gas-phase electron-impact dissociative ionization e + C2F5I → CF2ICF2⁺ + F + 2e, parent molecule: pentafluoroiodoethane by r2SCAN-D4//ωB97X-D3(BJ) → minimum energy thermochemically required for the reaction at 0 K 13.50 eV
gas-phase ion-pair formation e⁻ + AsH2Et → AsH2⁻ + C2H5⁺ + e⁻ by CCSD(T)//ωB97X-D3(BJ) (remark: not checked against measurements) → minimum energy thermochemically required for the reaction at 0 K 9.41 eV